First-principles data

fluorinated rutile SnO2(110), with 9.3 F per nm², reaction Sn(dmae)* + F* + Hdmae(g) → Sn(dmae)2* + HF(g) (dmae = 2-dimethylaminoethoxide) at a top Sn atom (originally bonded to 5 O and 1 F), 1.29 nm² cell; RPBE//r2SCAN+rVV10 (remark: not checked against measurements; a ligand is more a radical than an anion; a state may be metastable; its electronic state is in doubt; sensitive to the slab's thickness); reaction energy of the ligand uptake step: 3.31 eV